DFT results

We ran r²SCAN on AlCu2RhSc4 (R-3m) and found that its bulk modulus is 101 GPa.
When C16H15FO4 (P-1) is calculated with r²SCAN + spin-orbit coupling, the valence spin splitting is 0.00 meV, the valence spin splitting coefficient α is 0.00 eV Å, the conduction spin splitting is 0.00 meV and the conduction spin splitting coefficient α is 0.00 eV Å.
When PmKO2 (R-3m) is calculated with r²SCAN (remark: 4f levels left out), the energy above hull is 0.0 meV/atom and the density is 5.16 g/cm³.
We ran r²SCAN on Al2Ga3Ca2 (C2/m) and found that its reflectance (450 nm) is 61 %, its reflectance (550 nm) is 62 %, its reflectance (633 nm) is 62 % and its reflectance (650 nm) is 63 %.
We ran r²SCAN+U on SnFe2MgO6 (R3) and found that its formation energy is -2.03 eV/atom.
When URb2Te4 (I4/mmm) is calculated with r²SCAN+rVV10, the electrons per atom (filled shells, Rb 4p) is 6.0, the band centre from the Fermi level (filled shells, Rb 4p) is -11.32 eV, the electrons per atom (filled shells, U 6d) is 3.0, the electrons per atom (filled shells, U 5f) is 2.9, the band centre from the Fermi level (filled shells, U 5f) is -1.07 eV and the electrons per atom (filled shells, Te 5s) is 1.7.
When ReCs2Cl4F2 (C2/m) is calculated with r²SCAN+rVV10, the magnetic moment is 0.00 μB/atom.
We ran r²SCAN on PtMg2Y (Cmcm) and found that its absorption of a small sphere in water (400 to 700 nm) is 24 μm²/μm³ and its absorption of a small sphere in water (700 to 1350 nm) is 5.8 μm²/μm³.
We ran r²SCAN on RhSmSi3 (I4mm) and found that its volume is 17.2 Å³/atom.
We ran r²SCAN on Zr4InC2Se (P-6m2) and found that its unscreened plasma energy of free electrons is 3.03 eV, its least unscreened plasma energy over polarisations is 1.93 eV, its lowest plasmon is 18.41 eV, its sunlight absorbed by an opaque piece is 49 %, its daylight through a 10 nm film is 30 % and its width of hyperbolic range is 0.00 eV.
We ran HSE06 on RaV2F6 (P-31m) and found that its sizes of the largest moments within atomic spheres (V) is 2.29 μB.
We ran r²SCAN+U on CrNiF6 (R-3) and found that its gap slope with pressure is -5.1 meV/GPa, its calculated gap slope with log volume is 0.17 eV, its calculated least direct gap slope with log volume is 0.21 eV, its log moment slope with log volume is -0.01 and its hydrostatic bulk modulus is 33.3 GPa.